| Compound | System | Method | Remark | C_Q(¹²¹Sb) [MHz] | Site spin magnetisation (Voronoi-cell integration) [electrons] |
|---|---|---|---|---|---|
| AlN | Sb atom occupying a N lattice site (Sb_N), charge +3, spin 3/2, about C3v symmetry, nucleus: Sb with 4 Al at 2.54 to 2.55 Å, part of the defect and with the most spin | r²SCAN on HSE06 geometries | the ground state is unsure | 75.7 | 1.279 |